First-principles data

Formula & System & Method & Remark & Quadrupole coupling C_Q of ¹⁷O [MHz] \\
\hline
amorphous InGaZnO4 of low density (5.24 g/cm³) & O atom (bonded to 2 Ga and 2 Zn; 3.08 Å from the defect) at interstitial H (charge -1; as H on metal; nearest metals In at 1.8 Å, In at 2.8 Å, Ga at 3.0 Å, Zn at 3.2 Å and In at 3.3 Å) & LAK on r2SCAN geometries & such values missed their lab check; a learned potential made the glass; usually not the lowest form at this charge; includes a lasting rearrangement of the glass & 2.47 \\